- InGaZnO4 in the amorphous state, Zn atom (bonded to 6 O; 2.59 Å from the defect) at interstitial H (charge +1; as a hydroxyl; nearest metals Ga at 2.6 Å, In at 2.6 Å, Zn at 2.6 Å, Zn at 2.9 Å and Ga at 3.2 Å): DFT (r2SCAN) (remark: not checked against measurements; a learned potential made the glass; includes a lasting rearrangement of the glass; without the cell's charged background, about 0.2 eV higher per unit of positive charge; with the core hole its sign may differ) initial-state Zn 1s binding-energy shift (relative to its element's mean in the defect-free film) -0.80 eV, initial-state Zn 1s binding-energy shift (relative to the same atom without the defect) -0.23 eV